DFT results

We ran DFT (r2SCAN) on a Ga atom (neighbours O at 1.81, 1.82, 1.83 and 2.00 Å; nearest metal In at 2.96 Å; 2.51 Å from the defect) at interstitial H (charge +1; as a hydroxyl; nearest metals Zn at 2.3 Å, Ga at 2.5 Å, Ga at 2.6 Å, In at 2.6 Å and In at 2.9 Å) in amorphous In-Ga-Zn oxide (In:Ga:Zn = 2:1:3) (remark: not checked against measurements; a learned potential made the glass; without the cell's charged background, about 0.2 eV higher per unit of positive charge; with the core hole its sign may differ) and found that its initial-state Ga 1s core-level binding energy shift relative to the Ga average in the defect-free film is -0.16 eV and its initial-state gallium 1s core-electron binding energy minus that of the same atom without the defect is 0.35 eV. When an O atom (in C7H5CoO2; bonded to C, and to 2 Hf of the surface) of reacted CoCp(CO)2 (turned into C7H7CoNO2 (with NH2 from the slab, on Hf)) on aminated m-HfO2(001) with 3.8 bridging NH2/nm² and 3.8 bridging OH/nm² (surface coverage 0.95 nm⁻²) is calculated with r²SCAN ΔSCF on r²SCAN+rVV10 geometries (remark: its lab check passed, but had no case like this; the surface is metastable, as it has a lower form; other products may be lower), the initial-state contribution to the substrate-referenced oxygen 1s binding-energy shift is 1.07 eV.